* (11-20)-oriented hexagonal AlMgB4 surface [P6/mmm, no. 191], t_film = 6.1 Å: TASK work function Φ 4.38 eV